Calculated properties

With transition-state theory on rev-vdW-DF2//r2SCAN+rVV10, we obtain for the reaction O-H* + RuCpEt(CO)2 → O-Ru(C5H5)(CO)2* + C2H6 (RuCpEt(CO)2 = dicarbonyl(cyclopentadienyl)(ethyl)ruthenium) at a full inhibitor layer of (dimethylamino)trimethylsilane (bound by SiMe3(NMe2) + H* → SiC3H9* + C2H7N; 2.8 per nm²) on amorphous SiO2 with 4.1 OH per nm² (1.45 nm² cell, gas at 10 Pa) (remark: not checked against measurements; from a constrained structure, not a true saddle; one patch of a glass that a learned potential made; the final products' energy is unknown; the slab has a lower form; with estimated vibrations) a log10 of the net rate per site in s⁻¹, ignoring competing reactions (150 °C) of -41.9, a log10 of the net rate per site in s⁻¹, ignoring competing reactions (250 °C) of -34.1 and a log10 of the net rate per site in s⁻¹, ignoring competing reactions (350 °C) of -28.8.